Computed values

Task: estimate the binary-encounter-Bethe (BEB) theory on G0W0 levels//ωB97X-D3(BJ) result for gaseous ZnEt (name: ethylzinc) (remark: not checked against measurements).
Answer: electron-impact ionisation rate coefficient for Maxwellian electrons at kT = 2 eV 6.7e-16 m³/s, electron-impact ionisation rate coefficient for Maxwellian electrons at kT = 3 eV 3.6e-15 m³/s, electron-impact ionisation rate coefficient for Maxwellian electrons at kT = 5 eV 1.8e-14 m³/s and electron-impact ionisation rate coefficient for Maxwellian electrons at kT = 10 eV 7.6e-14 m³/s